Computed values

hybrid DFT (HSE06) run on NaYSSe [#160] finished: theoretical min. direct gap = 3.802 eV
MS-B86bl run on CuO [F-43m], +2.4% uniaxial strain along [110] finished: electronic density of states near the Fermi level (within about 0.2 eV) = 1.202 states/eV per atom, average Fermi velocity = 2.716 10⁵ m/s, ΔE vs. the undeformed cell = 0.121 meV/atom, uniaxial stress (tension positive) = 1.220 GPa
SOGGA run on ZrNi2Zn3 [#191] finished: electronic density of states near the Fermi level (within about 0.2 eV) = 0.692 states/eV per atom, Drude plasma energy ħω_p averaged over directions = 4.396 eV, in-plane Drude plasma frequency = 3.756 eV, Drude plasma energy ħω_p along the c axis = 5.454 eV, direction-averaged ρλ = 10.84 10⁻¹⁶ Ω m², basal-plane resistivity scaling figure of merit (ρ_0λ) = 13.17 10⁻¹⁶ Ω m²
vdW-DF2 run on WOI4 [#87] finished: formation enthalpy = -0.98 eV atom⁻¹
hybrid DFT (HSE06) run on PbGeTe4 [#97], +1% (001) biaxial strain, out-of-plane dimension fixed (remark: without LO-TO splitting) finished: top zone-centre optical mode = 182 cm⁻¹
DFT (PBEsol) run on In5N2PAs2 [#160], (0001)-plane biaxial strain: +1.6% finished: electronic density of states near the Fermi level (within about 0.2 eV) = 0.089 states/eV per atom, ΔE vs. the undeformed cell = 4.575 meV/atom, average in-plane normal stress (+ tensile, − compressive) = 1.976 GPa
DFT (PBEsol) run on Hf2ZrTi3Nb3Pd3 [Cmm2] finished: formation enthalpy = -0.34 eV atom⁻¹
PET-OMat-S (machine-learned potential) run on ZrTiCSe [#160] finished: C44 = 124.0 GPa, ν_H = 0.210, isotropic aggregate V_P = 6.880 km/s, S-wave velocity of the polycrystalline material = 4.168 km/s, elastic Debye temperature θ_D = 556.1 K
DFT (r2SCAN) run on L12 Ni3In, uniaxially strained by -1% along [110] finished: lowest zone-centre optic mode frequency (negative when imaginary) = 136.6 cm⁻¹
DFT (r2SCAN) run on CuIrSnS4 [#74] finished: average volume per atom = 18.8 Å³ per atom
DFT (PBEsol) run on Li12Sb3As [#221] finished: electron effective mass = 0.36 m0
GAM run on NbRh2 [#65] finished: electronic density of states near the Fermi level (within about 0.2 eV) = 0.690 states/eV per atom